Relaxed structures from a DFT study of I on C's site in B4C (Cm)

They can include metastable forms and reference structures, such as a clean host or a free molecule. Learned potentials proposed many of the starting structures, and made any amorphous part.

A periodic cell (B96C23I, charge -2, net moment 1 μB), relaxed in DD-RSH-CAM with forces of up to 0.28 eV/Å left:
120
Lattice="-4.8622 0 8.8409 -8.7521 -5.594 -0.0004 8.7521 -5.594 0.0004" pbc="T T T"
B -4.38 -8.364 0.022
B -4.393 -2.81 0.001
B 0.919 -7.057 0.435
B 0.817 -9.763 0.509
B 5.209 -6.954 0.52
B -3.499 -4.23 0.542
B 0.9 -4.186 0.456
B 5.225 -4.228 0.523
B 0.807 -1.477 0.524
B -3.49 -6.939 0.554
B -2.022 -9.305 1.338
B -1.967 -7.517 1.323
B -6.454 -6.543 1.308
B -0.514 -6.547 1.315
B 2.409 -6.51 1.257
B -6.452 -4.72 1.291
B -0.529 -4.706 1.304
B 2.397 -4.689 1.302
B -1.984 -3.672 1.315
B -2.039 -1.89 1.336
B -0.623 -10.29 1.415
B 3.792 -7.503 1.412
B -4.97 -3.739 1.443
B 3.805 -3.679 1.44
B -0.637 -0.921 1.418
B -4.942 -7.445 1.465
B 1.037 -7.087 2.14
B 0.978 -4.204 2.186
B 0.847 -9.742 2.274
B 5.284 -6.962 2.269
B -3.318 -6.9 2.312
B -3.389 -4.216 2.291
B 5.309 -4.207 2.276
B 0.785 -1.542 2.306
B -7.142 -5.642 2.614
B 0.09 -5.689 2.729
B 1.835 -5.633 2.712
B -2.535 -8.401 2.812
B -2.588 -2.754 2.824
B -4.34 -8.374 2.922
B -8.839 -5.613 2.899
B -4.375 -2.792 2.907
C -2.909 -5.519 3.021
C 0.986 -8.382 3.065
C 5.42 -5.584 3.103
C 0.843 -2.941 3.13
B 4.07 -5.593 3.554
B -1.365 -5.114 3.602
B -0.331 -7.87 3.679
B -0.59 -3.497 3.677
I -5.506 -5.584 3.842
C -1.661 -8.464 4.131
C 2.729 -5.607 4.059
C -0.446 -6.385 4.16
C -1.763 -2.696 4.16
C -5.092 -8.485 4.416
B 1.847 -8.321 4.394
C -9.503 -5.592 4.407
B 6.272 -5.59 4.447
B 1.78 -2.898 4.398
C -5.089 -2.705 4.427
B -2.72 -5.519 4.54
B -1.597 -9.772 4.939
B -1.707 -7.09 4.937
B 2.774 -6.93 4.949
B 2.756 -4.268 4.939
B -1.598 -1.405 4.948
B -5.95 -7.222 5.021
B -1.706 -4.06 5.005
B -5.94 -3.983 5.043
B -0.036 -6.438 5.717
B -4.467 -9.355 5.785
B -4.435 -7.582 5.811
B -8.838 -6.491 5.764
B -8.839 -4.695 5.761
B -0.129 -4.585 5.838
B -4.46 -1.84 5.8
B -3.025 -10.29 5.878
B -7.43 -7.512 5.859
B 1.334 -7.454 5.901
B -3.066 -6.505 5.887
B -7.434 -3.666 5.865
B 1.317 -3.714 5.901
B -4.453 -3.609 5.853
B -3.025 -0.883 5.888
B -3.105 -4.626 5.955
B -1.506 -9.762 6.699
B -5.893 -7.009 6.707
B -1.507 -7.01 6.678
B 2.842 -6.946 6.708
B -5.905 -4.181 6.724
B 2.84 -4.246 6.7
B -1.553 -4.139 6.733
B -1.508 -1.409 6.705
B -5.024 -8.437 7.223
B -9.38 -5.588 7.221
B -0.652 -5.563 7.179
B -5.039 -2.755 7.244
B -6.812 -8.407 7.346
B -11.188 -5.592 7.335
B -2.426 -5.599 7.325
B -6.824 -2.775 7.349
C -1.351 -8.389 7.519
C -5.742 -5.602 7.461
C 2.955 -5.596 7.541
C -1.366 -2.755 7.562
B -2.704 -8.391 7.941
B -7.069 -5.591 8.008
B 1.601 -5.6 7.987
B -2.722 -2.81 7.972
C -4.042 -8.44 8.456
C -8.412 -5.587 8.504
C 0.27 -5.591 8.5
C -4.065 -2.797 8.479
C -7.527 -8.4 8.825
C -11.945 -5.616 8.798
B -4.829 -5.611 8.758
C -3.091 -5.619 8.763
B 3.843 -5.612 8.838
C -7.541 -2.772 8.821

A periodic cell (B96C23I, charge -3), relaxed in DD-RSH-CAM:
120
Lattice="-4.8622 0 8.8409 -8.7521 -5.594 -0.0004 8.7521 -5.594 0.0004" pbc="T T T"
B -4.378 -8.364 0.024
B 0.924 -7.055 0.434
B 0.825 -9.763 0.504
B 5.211 -6.953 0.514
B -3.497 -4.225 0.537
B 0.892 -4.186 0.47
B 5.225 -4.231 0.517
B 0.809 -1.481 0.528
B -3.487 -6.942 0.555
B -2.022 -9.308 1.334
B -1.963 -7.519 1.327
B -6.454 -6.549 1.314
B -0.507 -6.546 1.317
B 2.414 -6.508 1.255
B -6.45 -4.725 1.291
B -0.53 -4.715 1.321
B 2.397 -4.687 1.305
B -1.984 -3.674 1.321
B -2.037 -1.894 1.334
B -0.62 -10.291 1.413
B 3.794 -7.501 1.405
B -4.97 -3.736 1.436
B 3.805 -3.683 1.437
B -0.637 -0.924 1.419
B -4.94 -7.45 1.469
B 1.046 -7.09 2.137
B 0.975 -4.211 2.203
B 0.851 -9.746 2.271
B 5.284 -6.966 2.264
B -3.323 -6.906 2.311
B -3.396 -4.219 2.284
B 5.309 -4.212 2.272
B 0.781 -1.551 2.317
B -7.141 -5.647 2.62
B 1.844 -5.634 2.71
B -2.539 -8.409 2.811
B 0.1 -5.704 2.752
B -2.585 -2.756 2.825
B -4.341 -8.377 2.921
B -8.838 -5.616 2.898
B -4.374 -2.79 2.902
C -2.919 -5.526 3.008
C 0.974 -8.386 3.062
C 5.419 -5.588 3.103
C 0.843 -2.949 3.149
B 4.07 -5.588 3.555
B -1.417 -5.172 3.599
B -0.362 -7.887 3.675
I -5.488 -5.584 3.847
B -0.572 -3.556 3.759
C -1.685 -8.474 4.136
C -0.443 -6.412 4.112
C 2.732 -5.601 4.064
C -1.769 -2.713 4.154
C -5.086 -8.482 4.42
B 1.835 -8.316 4.393
C -9.508 -5.596 4.406
B 1.788 -2.893 4.407
C -5.095 -2.703 4.423
B 6.27 -5.601 4.451
B -2.769 -5.504 4.554
B -1.611 -9.777 4.941
B -1.72 -7.064 4.905
B 2.778 -6.93 4.945
B 2.754 -4.26 4.944
B -1.599 -1.424 4.947
B -5.939 -7.216 5.023
B -1.693 -4.086 4.997
B -5.944 -3.973 5.043
B -0.013 -6.384 5.67
B -4.468 -9.354 5.787
B -4.426 -7.581 5.813
B -8.838 -6.49 5.762
B -8.844 -4.693 5.757
B -0.127 -4.544 5.834
B -4.459 -1.846 5.802
B -3.029 -10.296 5.881
B -7.418 -7.498 5.863
B 1.334 -7.43 5.894
B -3.058 -6.514 5.892
B -7.441 -3.657 5.862
B 1.313 -3.691 5.925
B -4.456 -3.612 5.863
B -3.024 -0.891 5.891
B -3.127 -4.631 5.952
B -1.508 -9.759 6.699
B -5.883 -6.999 6.71
B -1.496 -6.997 6.656
B 2.846 -6.942 6.706
B -5.912 -4.175 6.724
B 2.842 -4.237 6.706
B -1.542 -4.134 6.749
B -1.506 -1.41 6.707
B -5.016 -8.43 7.227
B -9.381 -5.587 7.219
B -0.658 -5.555 7.169
B -5.043 -2.753 7.246
B -11.187 -5.593 7.337
B -2.426 -5.571 7.325
B -6.827 -2.766 7.346
B -6.801 -8.395 7.353
C -1.332 -8.381 7.507
C -5.742 -5.594 7.469
C 2.958 -5.593 7.54
C -1.371 -2.741 7.575
B -2.692 -8.357 7.906
B -7.068 -5.591 8.015
B 1.593 -5.605 7.953
B -2.724 -2.832 7.974
C -4.024 -8.438 8.452
C -8.413 -5.587 8.504
C 0.271 -5.592 8.491
C -4.069 -2.801 8.483
C -7.525 -8.4 8.827
B -0.502 -8.4 8.835
C -11.943 -5.62 8.801
B -4.824 -5.608 8.764
C -3.086 -5.613 8.765
B 3.842 -5.614 8.839
C -7.54 -2.771 8.819

A periodic cell (B96C23I, charge +3), relaxed in DD-RSH-CAM with forces of up to 0.10 eV/Å left:
120
Lattice="-4.8622 0 8.8409 -8.7521 -5.594 -0.0004 8.7521 -5.594 0.0004" pbc="T T T"
B 4.333 -8.393 0.005
B 4.335 -2.809 0.005
B 0.817 -9.755 0.503
B 0.875 -7.054 0.513
B -3.563 -6.966 0.516
B 5.205 -6.96 0.538
B -3.563 -4.235 0.517
B 5.209 -4.241 0.537
B 0.875 -4.147 0.513
B 0.819 -1.445 0.502
B -2.084 -7.526 1.338
B -6.434 -6.507 1.271
B -6.434 -4.698 1.269
B -2.085 -3.677 1.339
B -2.032 -1.895 1.349
B -0.619 -10.282 1.421
B -2.032 -9.308 1.351
B -4.994 -7.475 1.441
B -0.533 -6.528 1.414
B 2.355 -6.509 1.355
B -0.533 -4.669 1.411
B 2.357 -4.694 1.353
B -4.996 -3.723 1.44
B -0.62 -0.917 1.423
B 3.771 -7.5 1.451
B 3.773 -3.701 1.452
B -1.825 -5.595 1.994
B 0.884 -9.744 2.243
B 0.885 -1.457 2.243
B -3.481 -6.975 2.299
B 0.936 -7.034 2.298
B 5.292 -6.972 2.29
B -3.48 -4.223 2.298
B 0.936 -4.167 2.299
B 5.295 -4.227 2.288
B -7.09 -5.602 2.599
B -2.589 -8.402 2.809
B 1.826 -5.599 2.801
B -2.59 -2.796 2.809
B -4.388 -8.409 2.939
B -8.802 -5.6 2.895
C -2.972 -5.597 2.939
B -4.388 -2.788 2.94
B 0.05 -5.6 2.998
C 1.048 -8.401 3.108
C 5.434 -5.599 3.107
C 1.047 -2.801 3.107
B -0.296 -8.42 3.614
B 4.096 -5.599 3.6
B -0.296 -2.779 3.614
I -5.507 -5.594 3.887
C -1.641 -8.389 4.092
C 2.746 -5.599 4.094
C -1.641 -2.809 4.091
C -5.087 -8.484 4.446
B 1.893 -8.333 4.441
C -9.48 -5.599 4.397
B -2.437 -5.6 4.421
B 6.303 -5.601 4.424
B 1.893 -2.867 4.438
C -5.086 -2.713 4.447
C -0.699 -5.6 4.461
B -1.584 -9.755 4.952
B -1.574 -7.038 4.965
B 2.788 -6.925 4.975
B 2.79 -4.274 4.974
B -1.575 -4.161 4.967
B -1.583 -1.445 4.951
B -5.929 -7.198 5.07
B -5.927 -3.999 5.075
B -4.448 -9.354 5.808
B -4.413 -7.573 5.822
B -8.825 -6.502 5.767
B -0.079 -6.497 5.808
B -8.825 -4.7 5.765
B -3.033 -4.684 5.849
B -0.079 -4.705 5.803
B -4.413 -3.629 5.826
B -4.446 -1.85 5.805
B -3.016 -10.296 5.863
B -7.417 -7.518 5.885
B 1.34 -7.459 5.886
B -3.034 -6.514 5.852
B -7.417 -3.678 5.889
B 1.34 -3.737 5.887
B -3.016 -0.901 5.865
B -1.506 -9.768 6.699
B -5.88 -7.008 6.747
B -1.518 -7.024 6.708
B 2.853 -6.949 6.723
B -5.88 -4.189 6.749
B -1.517 -4.175 6.709
B 2.852 -4.249 6.722
B -1.505 -1.431 6.697
B -5.014 -8.43 7.247
B -9.391 -5.599 7.214
B -0.652 -5.599 7.24
B -5.014 -2.767 7.248
B -11.187 -5.6 7.318
B -2.438 -5.601 7.326
B -6.817 -8.417 7.355
B -6.817 -2.78 7.357
C -1.381 -8.398 7.524
C -5.749 -5.599 7.518
C 2.956 -5.599 7.546
C -1.377 -2.801 7.523
B -7.123 -5.6 7.929
B -2.727 -8.416 7.981
B 1.612 -5.601 8.017
B -2.725 -2.782 7.979
C -4.067 -8.4 8.512
C -8.441 -5.599 8.504
C 0.277 -5.599 8.534
C -4.063 -2.799 8.512
C -7.553 -8.404 8.82
C -11.943 -5.6 8.777
B -4.844 -5.601 8.799
C -3.155 -5.599 8.813
B 3.84 -5.601 8.832
C -7.554 -2.791 8.82
